{"compound": "Ga4Al3P2As5", "space_group": "Imm2", "method": "PBE0", "computed direct band gap [eV]": 2.691}
{"compound": "BeCd2MgTe4", "space_group": "P3m1, #156", "system": "cell parameters taken from MgBeZn2Te4", "method": "HSE", "computed direct band gap [eV]": 2.348, "hole effective mass mh* harmonically averaged over directions [m₀]": 0.384}
{"compound": "C14H4S12", "space_group": "P21, #4", "method": "DD-r²SCANH", "computed direct band gap [eV]": 3.026}
{"compound": "O3W", "space_group": "Pbcn, #60", "system": "-1% (001) biaxial strain", "method": "r²SCAN+rVV10+SOC", "computed direct band gap [eV]": 1.979, "measured": "unstrained O3W (P21/c): smallest direct gap 3.5 eV (direct optical gap, photoelectrochemical)"}
{"compound": "Ag2Al2GeO6", "space_group": "C2/m, #12", "method": "GGA-PBEsol", "computed direct band gap [eV]": 1.605}
{"compound": "GeSb4Se7", "space_group": "P-3m1, #164", "method": "B3PW91", "remark": "doubtful", "computed direct band gap [eV]": 0.731}
{"compound": "LuO4Ta", "space_group": "I41/a, #88", "method": "GGA-PBEsol", "computed direct band gap [eV]": 4.323}
{"compound": "GeLiNaO6Te", "space_group": "R3, #146", "system": "(0001) biaxial strain, ε∥ = +2%, ε⊥ = 0", "method": "r²SCAN", "computed direct band gap [eV]": 3.736}